First-principles data

| compound | theory | remark | thermochemical threshold energy at 0 K [eV] |
|---|---|---|---|
| dissociative ionization of gas-phase MoF$_{3}$Cl$_{3}$ by electron impact to give MoF$_{2}$Cl$_{3}$⁺ + F + 2e⁻ | r²SCAN-D4//ωB97X-D3(BJ) | not checked against measurements | 12.50 |
| process PtBr(CO)$_{2}$(g) + e⁻ → Pt(CO)$_{2}$(g) + Br⁺(g) + 2e⁻ | r²SCAN-D4//ωB97X-D3(BJ) | not checked against measurements | 13.68 |
| the gas-phase ion-pair formation e⁻ + SiF(NHMe) → SiF⁻ + NHMe⁺ (rearranged) + e⁻ | B2GP-PLYP-D3(BJ)//ωB97X-D3(BJ) | not checked against measurements | 9.56 |
| gas-phase dipolar dissociation e⁻ + Sb(OH) → Sb⁺ + OH⁻ + e⁻ | B2GP-PLYP-D3(BJ)//ωB97X-D3(BJ) | not checked against measurements; an atom's spin-orbit lowering may be too small | 9.90 |
| fragmentation of gaseous ZnCl(NH$_{2}$) into ZnCl and NH$_{2}$⁻ upon electron capture | ωB97M-V//ωB97X-D3(BJ) | not checked against measurements | 2.84 |
| Cl-atom loss on electron ionization of gaseous AlCl(NH3) (products: Al(NH3)⁺ + Cl + 2 e⁻) | ωB97M-V//ωB97X-D3(BJ) | not checked against measurements | 9.98 |
| the gas-phase ion-pair formation e⁻ + SeH(OiPr) → SeH⁻ + OiPr⁺ (rearranged) + e⁻ | ωB97M-V//ωB97X-D3(BJ) | not checked against measurements | 5.64 |
| the gas-phase dissociative ionization e⁻ + SiH3(iBu) → SiH2(iBu) + H⁺ + 2 e⁻ | PBE0-D3(BJ)//ωB97X-D3(BJ) | not checked against measurements | 17.34 |